Computed values

Formula & Symmetry & System & Method & Result \\
\hline
SrGaGeH & P3m1 & - & HSE06+SOC & intrinsic S_aa(600 K) -200 μV/K; intrinsic S_aa(900 K) -178 μV/K; undoped c-axis Seebeck coefficient at 600 K -100 μV/K; undoped c-axis Seebeck coefficient at 900 K -116 μV/K \\
Ba4NiSbO8 & Cmmm & at 300 K & r²SCAN+U & third-order force as a percentage of the second-order force for classical thermal displacements 17; Γ_4ph as a percentage of Γ_total for heat-carrying phonons 5; 100 × κ_C/(κ_P + κ_C) 5 \\